Q: What does RPA@r²SCAN give for WNi4 (I4/m)?
A: The E_form is -0.03 eV atom⁻¹.

Task: estimate the r²SCAN+SOC result for La2Pd4Al3Si (P-4m2, no. 115).
Answer: E_form -0.90 eV atom⁻¹

Task: estimate the RPA@r²SCAN result for CaAgBi (P63/mmc, no. 194).
Answer: E_form -0.56 eV atom⁻¹

Q: What does r²SCAN give for ZnTiP2O8 (C2/m, no. 12)?
A: The E_form is -2.57 eV atom⁻¹.

Q: What does AM05 give for Ti3Ni4 (I4/mmm, no. 139) (remark: doubtful: it includes the strain energy of another functional's geometry)?
A: The E_form is -0.35 eV atom⁻¹.

Q: What does HSE06 give for FeRh2In3 (P4/mmm) (remark: not the ground state)?
A: The E_form is -0.35 eV atom⁻¹.

Task: estimate the revTPSS result for NbV2Sn6 (C222, no. 21) (remark: doubtful: it includes the strain energy of another functional's geometry).
Answer: E_form -0.11 eV atom⁻¹

Q: What does LDA give for Zr4FeNiSb2 (Pm) (remark: doubtful: it includes the strain energy of another functional's geometry)?
A: The E_form is -0.54 eV atom⁻¹.